* H-terminated Si(100)-(2×1) (one H per dimer atom), etch step (*Si)2(*SiH)Si• + Cl2(g) → (*Si)2(*SiH)SiCl + Cl(g) (the dangling bond taking Cl from Cl2), 1.18 nm² cell: RPBE//r2SCAN+rVV10 (remark: not checked against measurements; other bonds change too; without the halogen atom's spin-orbit coupling) net energy change from isolated reactants to isolated products -1.32 eV, E(adsorbed products) − E(separated reactants) -2.66 eV
* saddle-point configuration for an inward B hop at the Nb(110) surface, 1.6 B atoms/nm², between its most stable site up to 2.15 Å deep and that 2.15 to 4.3 Å deep: rev-vdW-DF2 signed vertical distance of B above the clean slab's top atoms -2.80 Å, d_min(B–Nb) 2.13 Å, net Bader charge of B -1.25 e
* PtAl2 (Fm-3m), free-standing 2.92 nm thick (110) film, 14 atomic layers: RPBE on rescaled r2SCAN geometries (remark: not checked against measurements) energy ΔE above the bulk crystalline phase (T = 0 K) 0.090 eV per atom, excess energy per unit nominal surface area at 0 K 1.20 J/m²
* wurtzite GaN, nearest-neighbor Mn(Ga)–Sn(Ga) pair, net spin 3 μB at charge +2 and 4 μB at charge +1: HISS (remark: the pair isn't bound at some charges; this method missed its lab check) E(1+/2+) - E_VBM 0.44 eV, E_CBM - E(1+/2+) 3.62 eV
* amorphous In-Ga-Zn oxide (In:Ga:Zn = 1:2:1), In atom (with a share of the trapped electrons; neighbours O at 2.07, 2.16 and 2.23 Å; nearest metal Ga at 2.64 Å; 1.25 Å from the defect) at an O vacancy (charge 0; the missing O was bonded to 1 In, 1 Ga and 1 Zn; nearest metals In at 1.3 Å, Ga at 1.7 Å, Zn at 3.2 Å, In at 3.4 Å and Zn at 3.5 Å): DFT (r2SCAN) (remark: a learned potential made the glass; includes a lasting rearrangement of the glass) Δns in the atomic sphere relative to the same atom without the defect 0.18
* adsorbate-free Sc2O3(111) (bixbyite), reaction Sc(OCH3)3* + 3 H* (on O) → Sc vacancy holding 3 H + Sc(OCH3)3(g) at a top Sc atom (originally bonded to 5 O), 1.67 nm² cell: r2SCAN+rVV10 (remark: not checked against measurements) energy required for desorption of the etch product 6.01 eV
* cubic Y2O3 (Ia-3, #206), nearest-neighbor Ca(Y)–V(Y) pair, in the lowest form on its migration path: hybrid DFT (HSE06) (remark: the pair may not be bound; a rival form or path lies close; not checked against measurements) charge-state -4 relaxation volume, Fermi level pinned to the valence band edge 20.0 Å³, relaxation volume in charge state -4 with the Fermi level at the conduction band minimum 1.4 Å³
* amorphous oxide of In and Zn in the atomic ratio 1:1, In atom (bonded to 6 O; 3.93 Å from the defect) at an O vacancy (charge +2; the missing O was bonded to 1 In and 2 Zn; nearest metals Zn at 2.0 Å, In at 2.1 Å, Zn at 2.4 Å, Zn at 3.4 Å and Zn at 3.4 Å): HSE06 on r2SCAN geometries (remark: such values missed their lab check, which had only other elements; a learned potential made the glass; includes a lasting rearrangement of the glass; the sign means little, as η is near 1) ¹¹⁵In C_Q -122 MHz
* rutile TiO2 (P4_2/mnm, #136), Cr(Ti) defect, charge +1, spin 1/2, about C1 symmetry, nucleus: Cr with 6 O at 1.62 to 2.25 Å, part of the defect and with the most spin: PBEsol on HSE06 geometries (remark: transition-metal guests' couplings missed their lab check; the orbital term is left out, and may be large) A_iso(⁵³Cr) 25.6 MHz, axial part (A∥ − A_iso)/2 of the ⁵³Cr hyperfine tensor 25.3 MHz
* 2H-AlN, Na(Al) defect: hybrid DFT (HSE06) (remark: a further charge may be stable) most positive stable charge 1 e, lowest stable net charge -2 e
* HCHO adsorbed on the Mo(110) surface precovered with 10.7 × 10^14 F atoms/cm², 1.12 nm² cell: rev-vdW-DF2 (remark: the layer rearranges into a higher form than its reference, and a lower one may exist; the layer has a lower arrangement that the search missed) net QTAIM charge on the adsorbate -0.88 e, work function change upon adsorption, ΔΦ 0.14 eV, highest-frequency harmonic mode of the adsorbate 2943 cm⁻¹
* hydroxylated tetragonal SrTiO3(001), SrO-ended, with 3.3 OH that bridge two Sr and 3.3 lattice OH per nm², etch step *Ti + *OH + HF(g) + HF(g) → *Ti-F + HF(g) + H2O(g) (HF turning OH into H2O, with a second HF as the proton's relay, with its F going to Ti), 1.21 nm² cell: RPBE//r2SCAN+rVV10 (remark: not checked against measurements; the surface is metastable, as it has a lower form) energy of reaction between the separated reactants and the separated products -0.55 eV